Computed values

| Formula | System | Functional | Remark | Quadrupole coupling C_Q of ²H [MHz] | Field-gradient asymmetry η |
|---|---|---|---|---|---|
| a-InGaZnO4 (cooling rate 3 K/ps) | H atom (neighbours Zn at 1.60 Å (which has 3 O), Ga at 1.97 Å (4 O), Zn at 2.24 Å (4 O); nearest O at 2.25 and 2.48 Å) at interstitial H (charge -1; as H on metal; nearest metals Zn at 1.6 Å, Ga at 2.0 Å, Zn at 2.2 Å, Zn at 2.8 Å and Ga at 2.9 Å) | LAK on r2SCAN geometries | such values missed their lab check, which had only other elements; a learned potential made the glass; usually not the lowest form at this charge | 0.074 | 0.17 |
| In-Ga-Zn oxide (amorphous, 2:2:1 metal atomic ratio) | H atom (of a hydroxyl; nearest O at 0.972 and 2.03 Å; its O has Ga at 1.88 Å (which has 4 O), In at 2.13 Å (5 O)) at interstitial H (charge -1; as a hydroxyl; nearest metals Ga at 2.3 Å, In at 2.7 Å, Ga at 2.9 Å, In at 2.9 Å and Ga at 2.9 Å) | LAK on r2SCAN geometries | such values missed their lab check, which had only other elements; a learned potential made the glass; metals trap two of the electrons, and in HSE06 such forms are almost never as stable as charge +1 | 0.277 | 0.09 |